Compound, Symmetry, Case, Method, Remark, Electron work function [eV]
HfZrSnS6, -, "Bi substituting for Sn in a sheet, 1 in 4", vdW-DF3-opt2, -, 6.84
WPd₃, -, "thin film exposing the (100) face, approximately 9 Å in thickness, {0001}-oriented in the parent hexagonal frame, platinum in place of the outermost palladium", HSE06, -, 5.38
In₂AlF₆, #12, "(010)-oriented surface, thickness t = 14.5 Å", r²SCAN, doubtful, 5.61
Pt₂Sn₅, -, "thin film exposing the (101̄1) face, ~8 Å thick, outermost Sn replaced by Ge", HSE06, -, 4.38